DFT results

We ran DFT-r2SCAN on Ni4LaSi (space group No. 187) and found that its volume is 14.3 Å³ per atom.
We ran r2SCAN+rVV10 on ZnI2 (space group I-42d) and found that its formation energy is -0.67 eV per atom. Experiment gives ZnI2 (I41/acd) a formation enthalpy of -50 kcal/mol (298 K).